With r²SCAN+U+rVV10, we obtain for Rb3VBr6 [P21/c] a nearest-neighbour bond length d(V–Br) of 2.55 Å and a nearest-neighbour bond length d(Rb–Br) of 3.26 Å.

With r2SCAN, we obtain for La2RhTl8 [P4/mmm] a mean atomic volume of 27.0 Å^3/atom.

Calculations on cubic SrCaAuAs [F-43m] with r²SCAN+rVV10 yield a mean atomic volume of 25.1 Å^3/atom.

With r²SCAN+U, we obtain for monoclinic KMnGeF₅ [C2/c] a hole effective mass along a direction 5° from [101] of 4.0 m₀, a hole eff. mass (b direction) of 13 m₀ and a hole effective mass along a direction 5° from [10−1] of 17 m₀.

Calculations on monoclinic Ag₂PbFeF₈ [P2/m] with r²SCAN+U yield a μ_0M_s of 0.27 T.

With r²SCAN shifted to the HSE06 gap, we obtain for rhombohedral BaSiF₆ [R-3m] an energy at which direct absorption first reaches 1 per micrometre of 10.38 eV, a calculated energy difference ΔE (absorption onset minus band gap) of 0.54 eV, an energy at which direct absorption first reaches 10 per micrometre of 10.73 eV, a direct contribution to the absorption coefficient at 589 nm of 0.00 per μm and a photovoltaic efficiency limit of a 0.5 μm film from direct optical transitions of 0.0 %.

Calculations on rhombohedral Cr₂AlC [R-3m] with r2SCAN yield a mean Bader charge on chromium atoms of 0.75 e, a mean Bader charge on aluminum atoms of 0.08 e and a mean Bader charge on carbon atoms of -1.57 e.

With GW (G₀W₀@r²SCAN), we obtain for monoclinic Lu₂Zr₂O₇ [C2/m] a calculated energy gap of 6.26 eV.

Calculations on orthorhombic La₃Ti₄O₁₂ [Pnma] with r²SCAN+U yield an electron effective mass along b of 2.1 m₀, an electron effective mass along a of 2.3 m₀ and an effective electron mass in the c direction of 3.6 m₀.

With r2SCAN, we obtain for monoclinic La₅Ga₅Al₂ [C2/m] a density of states at the Fermi level of 0.58 per eV per atom.

With r2SCAN, we obtain for tetragonal CuAu₆Ge [I4/mmm] a mean atomic volume of 16.8 Å^3/atom.

Calculations on monoclinic Ba₈SrPt₄ [C2/m] with r2SCAN yield an electronic density of states N(E_F) with SO coupling of 0.53 per eV per atom.

Calculations on CsNaPtBi2 [Cmcm] with r²SCAN with spin–orbit coupling yield a spin-orbit-induced spin splitting in the valence band of 0.00 meV, a coefficient α of the SOC-induced valence-band spin splitting of 0.00 eV Å, a conduction-electron spin splitting of 0.00 meV and a spin-splitting coefficient α_CB of 0.00 eV Å.

With r2SCAN, we obtain for La4NiSn [P21/m] an electronic density of states N(E_F) with SO coupling of 0.68 per eV per atom.

Calculations on Ti4BBi2 [I4/m] with r2SCAN (remark: metallic, and in good metals electrons carry most of the heat) yield a ratio of bulk to shear moduli (K/G) of 1.64, a v_l of 4.41 km s⁻¹, a shear sound velocity of 2.56 km s⁻¹, a Debye velocity of 2.84 km s⁻¹, a Debye temperature of 319 K and an amorphous limit of the lattice thermal conductivity of 0.76 W/(m K).

Calculations on tetragonal TiPd₅Au₂ [I4/mmm] with r2SCAN yield a titanium 3d occupation number per atom of 2.6, a barycentre of the filled part of the Ti 3d band referenced to the Fermi energy of -2.75 eV, a palladium 4d occupation number per atom of 9.3, a barycentre of the filled part of the Pd 4d band referenced to the Fermi energy of -2.95 eV, a gold 5d occupation number per atom of 9.7 and a barycentre of the filled part of the Au 5d band referenced to the Fermi energy of -4.27 eV.

With r2SCAN, we obtain for Ca2Co [I4/mmm] an interband ε_2 at 3 eV of 5.8 and an interband ε_2 at 5 eV of 3.1.

With r2SCAN, we obtain for tetragonal Sc₂FePt [P4/mmm] a σ_abs/V for a small spherical nanoparticle in water at λ = 400–700 nm of 23 μm²/μm³ and a σ_abs/V for a small spherical nanoparticle in water at λ = 700–1350 nm of 5.8 μm²/μm³.

With r2SCAN, we obtain for NaLiCu2Cl4 [I-42m] a V_zz at the Na nucleus of 0.094 ×10²¹ V/m², an EFG asymmetry parameter η at the Na site of 0.00, a magnitude of e²qQ/h at the Na site of 0.237 MHz, a highest-frequency Na NQR line of 0.118 MHz, a V_zz at the Li nucleus of -0.049 ×10²¹ V/m² and an EFG asymmetry parameter η at the Li site of 0.00.

With r2SCAN, we obtain for orthorhombic AuInSn₂ [Cmcm] a (ρλ)_max (worst transport axis) of 21.0 ×10⁻¹⁶ Ω m².

With r2SCAN, we obtain for fergusonite-type EuNbO₄ a ratio of bulk to shear moduli (K/G) of 2.30, a v_l of 5.67 km s⁻¹, a shear sound velocity of 2.97 km s⁻¹, a Debye velocity of 3.33 km s⁻¹, a Debye temperature of 424 K and an amorphous limit of the lattice thermal conductivity of 1.2 W/(m K).

Calculations on cubic Ba₂ZnH₆ [Fm-3m] with r²SCAN with spin–orbit coupling yield a spin-orbit-induced spin splitting in the valence band of 0.00 meV, a coefficient α of the SOC-induced valence-band spin splitting of 0.00 eV Å, a conduction-electron spin splitting of 0.00 meV and a spin-splitting coefficient α_CB of 0.00 eV Å.

Calculations on orthorhombic MgRhIr₂ [Imm2] with r2SCAN yield a (ρλ)_max (worst transport axis) of 19.6 ×10⁻¹⁶ Ω m².

Calculations on tetragonal ScZrIr₆ [P4/mmm] with r2SCAN (remark: metallic, and in good metals electrons carry most of the heat) yield a ratio of bulk to shear moduli (K/G) of 1.97, a v_l of 5.14 km s⁻¹, a shear sound velocity of 2.83 km s⁻¹, a Debye velocity of 3.15 km s⁻¹, a Debye temperature of 378 K and an amorphous limit of the lattice thermal conductivity of 0.98 W/(m K).